First-principles data

With r2SCAN ΔSCF, we obtain for the O atom (of those within 4 Å) whose 1s level changes most at an O vacancy holding one H (charge -1; with two electrons trapped on metals) in InGaZnO4 (amorphous, low density, 4.75 g/cm³) (remark: not checked against measurements; a learned potential made the glass; without the cell's charged background, about 0.2 eV higher per unit of positive charge; some sites may ionize in a larger cell; some sites aren't minima in HSE06; some sites include a lasting rearrangement of the glass; most sites are probably less stable than at charge +1) a mean shift in O 1s core-electron binding energy (ΔCEBE) across 24 sites, measured from the oxygen average in the defect-free film of -0.64 eV, an O 1s chemical shift with respect to the average O 1s binding energy in the defect-free film, lowest of 24 sites of -1.39 eV, a highest O 1s core-level shift among 24 sites, relative to the mean O 1s binding energy of the defect-free film of 0.18 eV, an O 1s XPS binding energy shift from the oxygen average of the defect-free film, mean of the 3 sites coordinated to 1 Ga and 2 Zn of -0.53 eV, an O 1s XPS binding energy shift from the oxygen average of the defect-free film, mean of the 3 sites coordinated to 2 In and 1 Zn of -1.28 eV and an avg. ΔBE(O 1s) (6 sites bonded to 1 In + 1 Ga + 1 Zn, vs. mean O BE of the defect-free film) of -0.62 eV.